First-principles data

| crystal | symmetry | system | method | result | expt. |
|---|---|---|---|---|---|
| PbGe2SSe2 | Imm2, No. 44 | P = 4 GPa | HSE06 | E_onset (α = 10 μm⁻¹) 1.270 eV; power reflection coefficient at 589 nm 54.28 %; index of refraction n for 589 nm light 5.497; extinction coefficient at 589 nm 2.426; index of refraction n for 193 nm light 1.000; extinction coefficient at 193 nm 2.000 | - |
| Ac2HfN2S2 | I4/mmm, No. 139 | - | HSE06 | E_onset (α = 10 μm⁻¹) 3.713 eV; power reflection coefficient at 589 nm 21.90 %; index of refraction n for 589 nm light 2.759; extinction coefficient at 589 nm 0.004; index of refraction n for 193 nm light 2.762; extinction coefficient at 193 nm 1.538 | - |
| Ba5Sb2OSe | P4/mmm | - | MS-B86bl | E_onset (α = 10 μm⁻¹) 1.764 eV; power reflection coefficient at 589 nm 30.88 %; index of refraction n for 589 nm light 3.221; extinction coefficient at 589 nm 0.907; index of refraction n for 193 nm light 1.210; extinction coefficient at 193 nm 1.621 | - |
| Au2ZnSnS4 | I-42m | on the lattice of Ag2ZnSnS4 | AK13 | E_onset (α = 10 μm⁻¹) 1.529 eV; power reflection coefficient at 589 nm 23.45 %; index of refraction n for 589 nm light 2.565; extinction coefficient at 589 nm 0.833; index of refraction n for 193 nm light 2.299; extinction coefficient at 193 nm 1.091 | - |
| MgPb3Se2Te2 | Cmmm, No. 65 | - | SCAN | E_onset (α = 10 μm⁻¹) 1.665 eV; power reflection coefficient at 589 nm 53.55 %; index of refraction n for 589 nm light 5.726; extinction coefficient at 589 nm 2.016; index of refraction n for 193 nm light 1.325; extinction coefficient at 193 nm 1.323 | - |
| LaLu2TaO7 | Cmcm | - | HSE06 | E_onset (α = 10 μm⁻¹) 5.914 eV; power reflection coefficient at 589 nm 11.80 %; index of refraction n for 589 nm light 2.046; extinction coefficient at 589 nm 0.000; index of refraction n for 193 nm light 2.787; extinction coefficient at 193 nm 0.550 | - |
| Ga5H9 | I4mm, No. 107 | P = 2 GPa | HSE06+D3 | E_onset (α = 10 μm⁻¹) 3.529 eV; power reflection coefficient at 589 nm 15.29 %; index of refraction n for 589 nm light 2.284; extinction coefficient at 589 nm 0.000; index of refraction n for 193 nm light 1.825; extinction coefficient at 193 nm 1.398 | - |
| AuCuBi2O2S2 | P-4m2, No. 115 | - | evGW0@r2SCAN | E_onset (α = 10 μm⁻¹) 1.874 eV; power reflection coefficient at 589 nm 34.85 %; index of refraction n for 589 nm light 3.735; extinction coefficient at 589 nm 0.714; index of refraction n for 193 nm light 2.290; extinction coefficient at 193 nm 2.151 | - |
| CrSn2O6 | P42/mnm | -2.4% uniaxial strain along [110], other dimensions held | v2-sregTM | E_onset (α = 10 μm⁻¹) 1.748 eV; power reflection coefficient at 589 nm 18.16 %; index of refraction n for 589 nm light 2.338; extinction coefficient at 589 nm 0.533; index of refraction n for 193 nm light 1.887; extinction coefficient at 193 nm 1.191 | - |
| LaCu2BiO2Se2 | Cmm2 | on the lattice of LaCu2BiO2Te2 | r2SCAN | E_onset (α = 10 μm⁻¹) 1.575 eV; power reflection coefficient at 589 nm 31.96 %; index of refraction n for 589 nm light 3.230; extinction coefficient at 589 nm 1.047; index of refraction n for 193 nm light 1.923; extinction coefficient at 193 nm 1.795 | - |
| ordered MgPbSTe0.5Se0.5 | Pm, No. 6 | - | SOGGA11-X | E_onset (α = 10 μm⁻¹) 4.075 eV; power reflection coefficient at 589 nm 17.17 %; index of refraction n for 589 nm light 2.415; extinction coefficient at 589 nm 0.000; index of refraction n for 193 nm light 2.373; extinction coefficient at 193 nm 1.608 | - |
| digallium tetrabromide (GaBr2) | C2/m, No. 12 | P = 6 GPa | SOGGA11 | E_onset (α = 10 μm⁻¹) 3.378 eV; power reflection coefficient at 589 nm 17.17 %; index of refraction n for 589 nm light 2.415; extinction coefficient at 589 nm 0.000; index of refraction n for 193 nm light 2.137; extinction coefficient at 193 nm 1.236 | - |
| SrPbSn2O6 | I-42m, No. 121 | under biaxial strain of +1.5% in the (100) plane | HSE06 | E_onset (α = 10 μm⁻¹) 4.730 eV; power reflection coefficient at 589 nm 12.51 %; index of refraction n for 589 nm light 2.094; extinction coefficient at 589 nm 0.000; index of refraction n for 193 nm light 2.395; extinction coefficient at 193 nm 0.938 | - |
| Sr2LuInTe4 | P2/m, No. 10 | - | r2SCAN | E_onset (α = 10 μm⁻¹) 2.126 eV; power reflection coefficient at 589 nm 30.47 %; index of refraction n for 589 nm light 3.399; extinction coefficient at 589 nm 0.451; index of refraction n for 193 nm light 1.095; extinction coefficient at 193 nm 2.105 | - |
| α-quartz silicon(IV) oxide | - | [11-20], [0001] shear strain component = +1.2% | PBEsol | E_onset (α = 10 μm⁻¹) 7.508 eV; power reflection coefficient at 589 nm 5.390 %; index of refraction n for 589 nm light 1.605; extinction coefficient at 589 nm 0.000; index of refraction n for 193 nm light 1.812; extinction coefficient at 193 nm 0.001 | unstrained SiO2 (quartz, P3121): refractive index 1.54 (at 633 nm) |
| HfV2WO10 | P4 | at 10 GPa | r2SCAN | E_onset (α = 10 μm⁻¹) 3.430 eV; index of refraction n for 589 nm light 2.722; extinction coefficient at 589 nm 0.068; index of refraction n for 193 nm light 1.954 | - |